Computed values

Au3In2Sn4 (Imm2) by r2SCAN => formation energy -0.14 eV per atom
Ba3U2Zr2O13 (I4/mmm, #139), spin polarisation off by r2SCAN => formation energy -3.42 eV per atom
Lu3Ni2CuAl3 (P-62m, #189) by r2SCAN => formation energy -0.57 eV per atom
ZrCu4P3 (R-3m, #166) by r2SCAN => formation energy -0.52 eV per atom
Th3Si4Cl2 (P-3m1, #164) by r2SCAN+rVV10 => formation energy -1.17 eV per atom
KYF4 (I41/amd, #141) by PBE => formation energy -3.67 eV per atom
Ag2CuSbS3 (Cc, #9) by r2SCAN+rVV10 => formation energy -0.21 eV per atom
CdSnBi (R-3m, #166) by r2SCAN => formation energy 0.06 eV per atom
PdRhO4 (Cmmm) by PBEsol => formation energy -0.64 eV per atom
P2NHBr6 (P1, #1) by r2SCAN+D3 => formation energy -0.32 eV per atom
LuMg2Rh5Bi2 (R-3m, #166) by r2SCAN => formation energy -0.46 eV per atom
Ag7F5 (P-1, #2) by HSE06 => formation energy -0.88 eV per atom
ThO2 (P4/nmm) by r2SCAN => formation energy -3.98 eV per atom [observed: ThO2 (fluorite, Fm-3m): formation enthalpy = -293 kcal/mol (298 K)]
Fe2HfSi (Fm-3m) by r2SCAN => formation energy -0.33 eV per atom
RbLu2F7 (P63/m, #176) by r2SCAN => formation energy -4.10 eV per atom
KCd4Sb3 (R-3m, #166) by r2SCAN+rVV10 => formation energy -0.24 eV per atom
NdRh2Ge2 (I4/mmm, #139) by PBE => formation energy -0.89 eV per atom
Na2FeON (I212121) by r2SCAN => formation energy -0.77 eV per atom
Ba3In2P4 (C2/c, #15) by r2SCAN+rVV10 => formation energy -1.03 eV per atom
V2F5 (P21/c, #14) by r2SCAN+U => formation energy -3.09 eV per atom
Li2CuN (Pbcm, #57) by HSE06 => formation energy -0.26 eV per atom
Li5AlSi2 (P-6m2) by PBE => formation energy -0.17 eV per atom
ZrVCl6 (P-31c) by r2SCAN+U+rVV10 => formation energy -1.92 eV per atom
Fe2Hf2Ta2O11 (P-1, #2) by PBE => formation energy -2.58 eV per atom
FeCoB (Fmmm) by PBE => formation energy -0.28 eV per atom
Tl3ScF6 (Cc) by r2SCAN => formation energy -2.86 eV per atom
KFeCoAs2 (P4/nmm, #129) by r2SCAN => formation energy -0.37 eV per atom
As4TeSe5 (P1, #1) by r2SCAN => formation energy -0.09 eV per atom
Sr3SnS (Pnma, #62) by PBE => formation energy -1.13 eV per atom
TiMnH4 (P4/mmm, #123) by r2SCAN => formation energy -0.29 eV per atom
Cs2HgCl4 (Ama2, #40) by r2SCAN+rVV10 => formation energy -1.71 eV per atom
FeSn2F7 (Cmcm) by r2SCAN+U+rVV10 => formation energy -2.44 eV per atom